Calculated properties

compound & space group & system & method & remark & result & observed \\
\hline
Na4NiTeO6 & P-1 & - & r2SCAN+rVV10 & - & highest spin magnetic moment among all atomic sites 1.669 Bohr magnetons & - \\
cubic TaNi$_{7}$ & Fm$\bar{3}$m & - & DFT (r2SCAN) & - & highest spin magnetic moment among all atomic sites 0.967 Bohr magnetons & - \\
BaVS3 & - & (110) film, about 11 Å thick, with O for the outermost S & hybrid DFT (HSE06) & - & highest spin magnetic moment among all atomic sites 1.022 Bohr magnetons & - \\
hexagonal LiPrGe & P$\bar{6}$2m & (10$\bar{1}$0) slab, d$_{slab}$ = 6.2 Å & DFT (r2SCAN) & doubtful: the cell isn't fully relaxed & highest spin magnetic moment among all atomic sites 2.133 Bohr magnetons & - \\
trigonal IrCo$_{3}$Ni$_{2}$ & P3m1 & (11$\bar{2}$0) slab, d$_{slab}$ = 7.7 Å & HISS & doubtful: the run may have ended in a false, metastable or unconverged electronic or spin state & highest spin magnetic moment among all atomic sites 2.252 Bohr magnetons & - \\
NiRhF6 & R-3 & - & HSE12s & - & highest spin magnetic moment among all atomic sites 1.831 Bohr magnetons & - \\
RuK₂Cl₄Br₂(101) & #139 & 11.4 Å film & hybrid DFT (HSE06) & - & highest spin magnetic moment among all atomic sites 1.563 Bohr magnetons & - \\
triclinic CuTiO$_{3}$ & P$\bar{1}$ & - & mBEEF & - & highest spin magnetic moment among all atomic sites 0.666 Bohr magnetons & - \\
V2AgO6 & P-1 & - & PBEsol+SOC & - & highest spin magnetic moment among all atomic sites 0.412 Bohr magnetons; largest magnitude of the atomic orbital moment μ$_{L}$ 0.045 Bohr magnetons & - \\
GdVO$_{4}$ & - & film with its surfaces parallel to the (100) planes, approximately 7 Å thick, with Se on the outermost O sites & HISS & - & highest spin magnetic moment among all atomic sites 6.928 Bohr magnetons & - \\
triclinic HFeO$_{2}$ & P1 & - & rVV10 & - & highest spin magnetic moment among all atomic sites 3.539 Bohr magnetons & HFeO2 (α (goethite), Pnma): ordered moment 4 μB (for Fe) \\
rhombohedral FrRuF$_{6}$ & R$\bar{3}$m & (11$\bar{2}$0) slab, d$_{slab}$ = 4.1 Å & HISS & - & highest spin magnetic moment among all atomic sites 1.979 Bohr magnetons & - \\